Calculations on rhombohedral UCaO4 with r²SCAN+U yield a theoretical least direct gap of 2.93 eV.